formula  case  theory  remark  aluminum partial atomic charge (IAO scheme, ground state) [e]
Al2O3/In0.5Ga0.5As(110)  Al atom (bonded to 5 O at 1.78 to 1.95 Å; 5.3 Å into the amorphous Al2O3 from the interface) in a stack  HSE06  one small model of the interface; the alloy is an ordered stand-in  1.35
amorphous-Al2O3/β-Ga2O3(-201) stack  Al atom (bonded to 5 O at 1.80 to 1.96 Å; 5.1 Å into the amorphous Al2O3 from the interface) in a stack  HSE06  one small model of the interface; the glass has partly ordered  1.33